With transition-state theory on rev-vdW-DF2//r2SCAN+rVV10 (no better than guessing on published processes), we obtain for the initial uptake of MoCl5 after the inhibitor butanal (100 Pa; a layer with a one-molecule gap in each cell wherever it stays) on clean TiN(100) versus amorphous SiO₂ with a surface OH density of 4.1 per nm² (precursor supplied at 10 Pa) (remark: this method missed its lab check on sticking probabilities; first steps on ideal surfaces, not a film's selectivity; one patch of a glass that a learned potential made; the limits are for a further step that takes 1 s or no time; the slab has a lower form; this approach missed its lab check on selectivity; uptake on SiO2 may be too low; uptake on TiN(100) may be too high) a lower-bound estimate of the decadic logarithm of the uptake-rate ratio of TiN(100) to SiO₂ at 550 °C of -0.2 and an upper limit of log10 of the uptake rate on TiN(100) over that on SiO₂ at 550 °C of 2.8.